Calculated properties

With DFT (r2SCAN), we obtain for an O atom (bonded to 2 In and 2 Zn; 2.69 Å from the defect) at an O vacancy with two H 4.1 and 4.2 Å away (charge 0; as two H on metals; the missing O was bonded to 4 In; the metals nearest to the vacant site are In at 2.3 Å, In at 2.6 Å, In at 2.6 Å, In at 2.8 Å and Zn at 3.0 Å) in amorphous In-Zn mixed oxide with a molar In-to-Zn ratio of 1:2 (remark: such values missed their lab check; a learned potential made the glass) a quadrupole coupling C_Q of ¹⁷O of 3.55 MHz and a field-gradient asymmetry η of 0.64.